First-principles data

* aqueous cleavage of the Si-Si bond of SiH3-SiH3 (a cluster model of silicon) by water (helped by HF), direct mechanism with no adduct intermediate, 3 additional explicit waters, etchant concentration 1 mol/L: LC-ωPBE-D3(BJ)/SMD//B3LYP-D4 (remark: this method missed its lab check) Gibbs energy of the reactant complex relative to the separated reactants (25 °C) 27.4 kJ/mol, Gibbs energy of the transition state relative to the separated reactants (Si-O forms, Si-Si breaks and 5 H transfers, 25 °C) 150.4 kJ/mol, Gibbs energy of the product complex relative to the separated reactants (25 °C) -37.3 kJ/mol
* wet-etch step in which HF and H3O⁺ in water jointly break the Si-O bond of the SiO2 cluster model Si(OH)F2-OSiH3, associative reaction path, 1 M etchant as a preformed complex, 3 added explicit waters: LC-ωPBE-D3(BJ)/SMD//B3LYP-D4 (remark: this method missed its lab check) Gibbs energy of the reactant complex relative to the separated reactants (25 °C) 29.4 kJ/mol, Gibbs energy of the first transition state relative to the separated reactants (Si-F forms and H transfer, 25 °C) 53.3 kJ/mol, Gibbs energy of the first intermediate relative to the separated reactants (adduct, 25 °C) 29.4 kJ/mol, Gibbs energy of the second transition state relative to the separated reactants (H transfer, 25 °C) 34.4 kJ/mol, Gibbs energy of the second intermediate relative to the separated reactants (adduct, 25 °C) 26.9 kJ/mol, Gibbs energy of the third transition state relative to the separated reactants (Si-O breaks, 25 °C) 42.4 kJ/mol
* acidic hydrolysis of [B(OH)F2-F]⁻ at the B-F bond by H3O⁺(aq), microsolvated by 3 additional H2O, c(etchant) = 1 mol/L, dissociative path: ωB97M-V/C-PCM//B3LYP-D4 (remark: this method missed its lab check) Gibbs energy of the reactant complex relative to the separated reactants (25 °C) -2.0 kJ/mol, Gibbs energy of the first transition state relative to the separated reactants (B-F breaks and H transfer, 25 °C) 58.9 kJ/mol, Gibbs energy of the intermediate relative to the separated reactants (with the bond broken and nothing in its place, 25 °C) 55.2 kJ/mol, Gibbs energy of the product complex relative to the separated reactants (25 °C) 21.1 kJ/mol
* breaking of the Si–N bond by an aqueous F⁻ ion in a Si(OSiH3)3-NHSiH3 cluster representing silicon oxynitride, 1 M etchant, 3 more waters treated explicitly, associative channel: LC-ωPBE-D3(BJ)/SMD//B3LYP-D4 (remark: this method missed its lab check) Gibbs energy of the reactant complex relative to the separated reactants (25 °C) 31.2 kJ/mol, Gibbs energy of the first transition state relative to the separated reactants (Si-O forms and H transfer, 25 °C) 78.8 kJ/mol, Gibbs energy of the first intermediate relative to the separated reactants (adduct, 25 °C) 64.9 kJ/mol, Gibbs energy of the second transition state relative to the separated reactants (2 H transfers, 25 °C) 81.0 kJ/mol, Gibbs energy of the second intermediate relative to the separated reactants (adduct, 25 °C) 34.1 kJ/mol, Gibbs energy of the third transition state relative to the separated reactants (Si-F forms, 25 °C) 70.5 kJ/mol
* the aqueous cleavage of the Si-Ge bond of SiH2(GeH3)-GeH3 (a cluster model of SiGe) by HF with acetic acid, 3 further explicit waters, etchant at 1 mol/L, its parts already together, associative path: ωB97M-V/SMD//B3LYP-D4 (remark: this method missed its lab check) Gibbs energy of the reactant complex relative to the separated reactants (25 °C) 38.0 kJ/mol, Gibbs energy of the first transition state relative to the separated reactants (Si-F forms and 2 H transfers, 25 °C) 75.7 kJ/mol, Gibbs energy of the first intermediate relative to the separated reactants (adduct, 25 °C) 74.2 kJ/mol, Gibbs energy of the second intermediate relative to the separated reactants (with the bond broken and a new group on the center, 25 °C) 89.8 kJ/mol, Gibbs energy of the product complex relative to the separated reactants (25 °C) -42.6 kJ/mol
* the aqueous cleavage of the Ge-H bond of GeH(SiH3)2-H (a cluster model of SiGe) by F⁻, 3 further explicit waters, etchant at 1 mol/L, direct path with no adduct: LC-ωPBE-D3(BJ)/SMD//B3LYP-D4 (remark: this method missed its lab check) Gibbs energy of the reactant complex relative to the separated reactants (25 °C) 36.8 kJ/mol, Gibbs energy of the transition state relative to the separated reactants (Ge-O forms, Ge-H breaks and H transfer, 25 °C) 193.7 kJ/mol, Gibbs energy of the product complex relative to the separated reactants (25 °C) 63.6 kJ/mol
* peracetic acid (PAA) oxidation of the Si–Si bond of the Si model cluster Si(OH)3–SiH3 in aqueous solution, microsolvated by 3 additional H2O, c(etchant) = 1 mol/L, oxidation in multiple steps: ωB97M-V/SMD//B3LYP-D4 (remark: this method missed its lab check) Gibbs energy of the reactant complex relative to the separated reactants (25 °C) 14.1 kJ/mol, Gibbs energy of the first transition state relative to the separated reactants (Si-O forms, 25 °C) 83.9 kJ/mol, Gibbs energy of the intermediate relative to the separated reactants (adduct, 25 °C) 63.2 kJ/mol, Gibbs energy of the second transition state relative to the separated reactants (Si-O forms, Si-Si breaks and O-O breaks, 25 °C) 76.9 kJ/mol, Gibbs energy of the product complex relative to the separated reactants (25 °C) -541.2 kJ/mol
* the aqueous cleavage of the Ge-Si bond of GeH(SiH3)2-SiH3 (a cluster model of SiGe) by water, 3 further explicit waters, in pure water, direct path with no adduct: LC-ωPBE-D3(BJ)/SMD//B3LYP-D4 (remark: this method missed its lab check) Gibbs energy of the reactant complex relative to the separated reactants (25 °C) 20.4 kJ/mol, Gibbs energy of the transition state relative to the separated reactants (Ge-O forms, Ge-Si breaks and 4 H transfers, 25 °C) 205.8 kJ/mol, Gibbs energy of the product complex relative to the separated reactants (25 °C) 38.8 kJ/mol
* Si-O bond cleavage in Si(OH)3-OB(OH)2 (a borosilicate glass cluster model) by F⁻ in aqueous solution, 1 M etchant, 3 more waters treated explicitly, associative channel: ωB97M-V/SMD//B3LYP-D4 (remark: this method missed its lab check) Gibbs energy of the reactant complex relative to the separated reactants (25 °C) 8.8 kJ/mol, Gibbs energy of the first transition state relative to the separated reactants (Si-F forms, 25 °C) 34.0 kJ/mol, Gibbs energy of the intermediate relative to the separated reactants (adduct, 25 °C) 8.9 kJ/mol, Gibbs energy of the second transition state relative to the separated reactants (Si-O breaks, 25 °C) 45.3 kJ/mol, Gibbs energy of the product complex relative to the separated reactants (25 °C) 16.7 kJ/mol
* water attack on cluster-modeled SiGe (GeF3-SiH3) with Ge-Si bond rupture in aqueous solution, associative mechanism, in pure water, 3 extra water molecules treated explicitly: r²SCAN-D4/SMD//B3LYP-D4 (remark: this method missed its lab check) Gibbs energy of the reactant complex relative to the separated reactants (25 °C) 11.5 kJ/mol, Gibbs energy of the intermediate relative to the separated reactants (adduct, 25 °C) 3.8 kJ/mol, Gibbs energy of the second transition state relative to the separated reactants (Ge-Si breaks and 2 H transfers, 25 °C) 157.5 kJ/mol, Gibbs energy of the product complex relative to the separated reactants (25 °C) -13.3 kJ/mol
* splitting of the Ge-Ge bond by aqueous F⁻ in the Ge(OH)3-GeH3 cluster representing germanium, 1 M etchant, 3 more waters treated explicitly, associative channel: r²SCAN-D4/SMD//B3LYP-D4 (remark: this method missed its lab check) Gibbs energy of the reactant complex relative to the separated reactants (25 °C) 19.3 kJ/mol, Gibbs energy of the first intermediate relative to the separated reactants (adduct, 25 °C) 30.1 kJ/mol, Gibbs energy of the second transition state relative to the separated reactants (Ge-Ge breaks, 25 °C) 116.5 kJ/mol, Gibbs energy of the second intermediate relative to the separated reactants (with the bond broken and a new group on the center, 25 °C) 106.7 kJ/mol, Gibbs energy of the third transition state relative to the separated reactants (H transfer, 25 °C) 108.9 kJ/mol, Gibbs energy of the product complex relative to the separated reactants (25 °C) 10.9 kJ/mol
* the aqueous cleavage of the Ge-O bond of Ge(OH)3-OSiH3 (a cluster model of SiGe's oxide) by two HF, 3 further explicit waters, etchant at 1 mol/L, its parts already together, associative path: ωB97M-V/SMD//B3LYP-D4 (remark: this method missed its lab check) Gibbs energy of the reactant complex relative to the separated reactants (25 °C) 31.2 kJ/mol, Gibbs energy of the first transition state relative to the separated reactants (Ge-F forms and H transfer, 25 °C) 38.9 kJ/mol, Gibbs energy of the first intermediate relative to the separated reactants (adduct, 25 °C) 20.4 kJ/mol, Gibbs energy of the second transition state relative to the separated reactants (2 H transfers, 25 °C) 26.3 kJ/mol, Gibbs energy of the second intermediate relative to the separated reactants (adduct, 25 °C) 2.8 kJ/mol, Gibbs energy of the third transition state relative to the separated reactants (Ge-F forms and H transfer, 25 °C) 36.8 kJ/mol
* the aqueous cleavage of the Ge-Si bond of GeF3-SiH3 (a cluster model of SiGe) by HF2⁻, 3 further explicit waters, etchant at 1 mol/L, associative path: PBE0-D3(BJ)/SMD//B3LYP-D4 (remark: this method missed its lab check) Gibbs energy of the reactant complex relative to the separated reactants (25 °C) 31.1 kJ/mol, Gibbs energy of the first intermediate relative to the separated reactants (adduct, 25 °C) -3.9 kJ/mol, Gibbs energy of the second transition state relative to the separated reactants (Ge-F forms and H transfer, 25 °C) 10.4 kJ/mol, Gibbs energy of the second intermediate relative to the separated reactants (adduct, 25 °C) 8.2 kJ/mol, Gibbs energy of the third transition state relative to the separated reactants (Ge-Si breaks and H transfer, 25 °C) 133.1 kJ/mol, Gibbs energy of the product complex relative to the separated reactants (25 °C) -28.7 kJ/mol
* reaction of SiH3-Br with aqueous H3O⁺ that breaks the Si-Br bond by acid hydrolysis, 1 M etchant, 3 more waters treated explicitly, associative channel: ωB97M-V/SMD//B3LYP-D4 (remark: this method missed its lab check; probably too high, as the hydronium must stay beside the bond) Gibbs energy of the reactant complex relative to the separated reactants (25 °C) 32.4 kJ/mol, Gibbs energy of the intermediate relative to the separated reactants (adduct, 25 °C) 44.6 kJ/mol, Gibbs energy of the second transition state relative to the separated reactants (Si-Br breaks and H transfer, 25 °C) 52.5 kJ/mol, Gibbs energy of the product complex relative to the separated reactants (25 °C) 36.7 kJ/mol
* aqueous cleavage of the Si-C bond of SiF-CH2 at a corner of the cage Si4(CH2)6, whose other corners bear H (a cluster model of SiC) by HF2⁻, 1 M etchant, 3 more waters treated explicitly, associative channel: PBE0-D3(BJ)/SMD//B3LYP-D4 (remark: this method missed its lab check) Gibbs energy of the reactant complex relative to the separated reactants (25 °C) 30.2 kJ/mol, Gibbs energy of the first transition state relative to the separated reactants (Si-F forms, 25 °C) 108.6 kJ/mol, Gibbs energy of the intermediate relative to the separated reactants (adduct, 25 °C) 104.7 kJ/mol, Gibbs energy of the second transition state relative to the separated reactants (Si-C breaks and H transfer, 25 °C) 166.8 kJ/mol, Gibbs energy of the product complex relative to the separated reactants (25 °C) -28.9 kJ/mol
* the aqueous cleavage of the Si-O bond of Si(OH)2-O in the ring Si(OH)2O(SiH2O) (a cluster model of strained SiO2) by water, 3 further explicit waters, in pure water, associative path: PBE0-D3(BJ)/SMD//B3LYP-D4 (remark: this method missed its lab check) Gibbs energy of the reactant complex relative to the separated reactants (25 °C) 2.5 kJ/mol, Gibbs energy of the first transition state relative to the separated reactants (Si-O forms, 25 °C) 21.6 kJ/mol, Gibbs energy of the first intermediate relative to the separated reactants (adduct, 25 °C) 2.6 kJ/mol, Gibbs energy of the second intermediate relative to the separated reactants (adduct, 25 °C) 14.4 kJ/mol, Gibbs energy of the third transition state relative to the separated reactants (Si-O breaks, 25 °C) 26.9 kJ/mol, Gibbs energy of the product complex relative to the separated reactants (25 °C) -88.6 kJ/mol